Simulation summary

compound; method; remark; adsorption energy from the free atom (negative if bound) [eV]
Mo monomer on a pseudomorphic Ta monolayer supported on Mo(110); RPBE; "the same calculation in r2SCAN+rVV10 missed its lab check on metal adatoms; the added element's arrangement is assumed"; -4.171
a single Cu adatom on Ta(110) with Ni in a quarter of its top layer; r2SCAN+rVV10; "this method missed its lab check on metal adatoms; the program warned about an electronic state; the slab's magnetism may be an artefact; the added element's arrangement is assumed"; -3.993
single Mo adatom on 1 ML pseudomorphic Ru/Ir(111); DFT-PBEsol; "the same calculation in r2SCAN+rVV10 missed its lab check on metal adatoms; the added element's arrangement is assumed"; -6.631
a single Cu adatom on one layer of pseudomorphic Ru on Rh(111); r2SCAN+rVV10; "this method missed its lab check on metal adatoms; the slab's magnetism may be an artefact; the added element's arrangement is assumed"; -3.706
single Cu adatom on 1 ML pseudomorphic Pt/Ru(0001); RPBE; "the same calculation in r2SCAN+rVV10 missed its lab check on metal adatoms; the added element's arrangement is assumed"; -2.457
isolated Si adatom on O-terminated TiN(111) (a full O monolayer in place of the next N layer); r2SCAN+rVV10; "not checked against measurements; an idealized termination"; -3.874
single Ni atom adsorbed on the H-passivated Si(100)-2×1 surface with one H per dimer atom; r2SCAN+rVV10; "this method missed its lab check on metal adatoms; the adatom is metastable, as it's lower once it enters or rearranges the surface; it lies within the top layers, so is no ordinary adatom"; -4.134
single Co adatom on the Os(0001) surface; r2SCAN+rVV10; this method missed its lab check on metal adatoms; -4.336
a single C adatom on bare AlN(10-10); r2SCAN+rVV10; not checked against measurements; -4.431
a single Mo adatom on Cu(100) with Ti in a quarter of its top layer; r2SCAN+rVV10; "this method missed its lab check on metal adatoms; the adatom is metastable, as it's lower once it enters or rearranges the surface; the added element's arrangement is assumed"; -3.407
lone chlorine adatom on the graphene surface; rev-vdW-DF2; not checked against measurements; -1.010
a single O adatom on Pt(111); DFT-PBEsol; not checked against measurements; -4.710
single Pd adatom on the Co(0001) surface; RPBE; the same calculation in r2SCAN+rVV10 missed its lab check on metal adatoms; -2.838
single Mn atom adsorbed on the pristine β-Si3N4(0001) surface; DFT-PBEsol; "the same calculation in r2SCAN+rVV10 missed its lab check on metal adatoms; the surface is metastable, as it has a lower form"; -4.788
single Cu adatom on 1 ML pseudomorphic Au/W(110); RPBE; "the same calculation in r2SCAN+rVV10 missed its lab check on metal adatoms; the added element's arrangement is assumed"; -2.337
a single Cl adatom on bare β-Mo2N(001); RPBE; not checked against measurements; -3.571
a single Mo adatom on bare TiC(100); rev-vdW-DF2; the same calculation in r2SCAN+rVV10 missed its lab check on metal adatoms; -4.151
single Nb adatom on monolayer MoS2; rev-vdW-DF2; the same calculation in r2SCAN+rVV10 missed its lab check on metal adatoms; -2.948
Cu_1 on clean GaAs(110); rev-vdW-DF2; "the same calculation in r2SCAN+rVV10 missed its lab check on metal adatoms; the adatom is metastable, as it's lower once it enters or rearranges the surface"; -2.101
single Ru adatom on the V(110) surface; DFT-PBEsol; the same calculation in r2SCAN+rVV10 missed its lab check on metal adatoms; -7.673
single Ru adatom on the Mg(0001) surface; DFT-PBEsol; "the same calculation in r2SCAN+rVV10 missed its lab check on metal adatoms; the adatom is metastable, as it's lower once it enters or rearranges the surface; functionals disagree on its spin"; -4.184